First-principles data

With r2SCAN+rVV10, we obtain for CaMg$_{2}$Sb$_{2}$(0001) with a W$_{2}$C(010) overlayer a d$_{min}$ (film–substrate) of 2.15 angstrom and an interface dipole of 1.20 eV. With r2SCAN+rVV10 with HSE06 band edges, we obtain for R-3m Bi2Se3(0001) on Fm-3m SrF2(111) a valence-band offset (film minus the substrate) of 3.47 eV and a conduction-band offset (film minus the substrate) of -5.38 eV. Calculations on Cd0.9375Mg0.0625S/Hg0.375Mg0.625Se on Hg0.0625Cd0.9375S(001) with HSE06 + SOC yield a conduction-band offset (second layer minus the first layer) of -0.0147 eV, a valence-band offset (first layer minus the second layer) of -0.517 eV, a theoretical energy gap of the first layer of 2.22 eV and a theoretical energy gap of the second layer of 1.69 eV. With HSE06 with r2SCAN's spin-orbit shift, we obtain for 1L-SnSe$_{2}$/1L-MoSTe (remark: unreliable, as it has next to no gap) a theoretical energy gap of the bottom layer of 1.49 eV and a theoretical energy gap of the top layer of 1.45 eV.